Calculated properties

Formula  Space group  System  Functional  Remark  Result
Cu5Al3  Cmmm  -  LDA (VWN)  -  N(E) within ~0.2 eV of EF 0.228 states/eV per atom
GaNi2Nd2  Immm, No. 71  -  DFT-HSE06  -  N(E) within ~0.2 eV of EF 0.545 states/eV per atom; degree of spin polarisation around EF 7.73 %; max. atomic spin moment ms 3.073 μ_B
HgMn3S2Te2  P3m1, No. 156  -  DFT-PBEsol  not the ground state  N(E) within ~0.2 eV of EF 0.481 states/eV per atom; degree of spin polarisation around EF -65.69 %; max. atomic spin moment ms 4.323 μ_B
MoNbGe4  C2/m, No. 12  -  r2SCAN-L  -  N(E) within ~0.2 eV of EF 0.316 states/eV per atom
TaHf2Si6  C222, No. 21  -  DFT-r2SCAN  -  N(E) within ~0.2 eV of EF 0.248 states/eV per atom
Al4V3  Immm, No. 71  -  MS-PBEl  -  N(E) within ~0.2 eV of EF 0.738 states/eV per atom
PdCu4  I4/m  -  DFT (LDA)  -  N(E) within ~0.2 eV of EF 0.304 states/eV per atom
CdPt5  P4/mmm, No. 123  -  DFT-PBEsol  -  N(E) within ~0.2 eV of EF 1.282 states/eV per atom
Sc3As2S  Immm, No. 71  -3% biaxial (100) strain at constant perpendicular cell length  DFT-HSE06  doubtful: the average over energy may be far from the value at the Fermi level itself, and can even change the other way  N(E) within ~0.2 eV of EF 0.212 states/eV per atom
AlY2Si2  Immm, No. 71  -  DFT (LDA)  -  N(E) within ~0.2 eV of EF 0.474 states/eV per atom
GeIn2S2Te2  R3m, No. 160  using the SnIn2S2Te2 cell parameters  optB88-vdW  -  N(E) within ~0.2 eV of EF 0.308 states/eV per atom
L10 PdPt  -  -  OFR2  -  N(E) within ~0.2 eV of EF 1.844 states/eV per atom; average electron speed at the Fermi level 3.319 10⁵ m/s